Simulation summary

Mo2Se3Te [Cm, no. 8], free-standing 2D crystal, 1 layer by PBE+D3(BJ) → energy of cleavage 0.6 J/m^2
Al2MnCu [P4/mmm, no. 123], Cu-site Ni (NiCu), 1 in 8 by PBEsol (remark: doubtful: the average over energy may be far from the value at the Fermi level itself, and can even change the other way) → density of electronic states g(E) within roughly 0.4 eV on either side of the Fermi level 0.478 states/eV per atom, spin polarization near the Fermi level -24.34 %